DFT results

When a (111)-oriented surface of bismuth indium oxide BiInO$_4$ (space group P2/c) is calculated with r2SCAN+rVV10, the valence band maximum below the vacuum level is 6.16 eV.

When Li3CuO3 (space group P42/mnm) is calculated with r2SCAN+rVV10, the K$_0$ is 88 GPa.